Crystal, Case, Functional, Remark, Polar displacement of the metals along the metal-oxygen chain axis [Å]
an NbOI2-type monolayer of NbOBr2, "at +2% biaxial strain, relaxed from a polar start", DFT (r2SCAN), the same calculation in r2SCAN+rVV10 missed its lab check, 0.192
NbOI2-type NbOCl2 monolayer, "at +4% strain along the metal-oxygen chain axis with the other axis held, relaxed from a polar start", DFT (LDA), the same calculation in r2SCAN+rVV10 missed its lab check, 0.198